First-principles data

formula; space group; theory; calculated least direct gap [eV]
monoclinic Cu2ZnSiSeS3; Cm; HSE06; 2.28